- PO adsorbate on Co(0001): rev-vdW-DF2 nearest-neighbour P_ads–Co_surf distance 2.17 Å, O-P bond length of the adsorbed species 1.49 Å
- PH surface species on a CoSi2(111) slab with silicon termination: rev-vdW-DF2 nearest-neighbour P_ads–Co_surf distance 2.36 Å, nearest-neighbour P_ads–Si_surf distance 2.37 Å, P-H bond length of the adsorbed species 1.44 Å
- PF adsorbed on Al/Co-terminated CoAl(110): rev-vdW-DF2 nearest-neighbour P_ads–Co_surf distance 2.06 Å, nearest-neighbour P_ads–Al_surf distance 2.58 Å, F-P bond length of the adsorbed species 1.61 Å
- PF3 adsorbed on Co/Si-terminated CoSi(100): rev-vdW-DF2 nearest-neighbour P_ads–Co_surf distance 2.06 Å, F-P bond length of the adsorbed species 1.58 Å